## ordered Ga0.2Al0.8Sb [I-4m2, No. 119]
PBEsol+D3(BJ) results
volume: 28.7 Å³/atom

## Mg5Ga [R32]
DFT (LDA) results
volume: 20.2 Å³/atom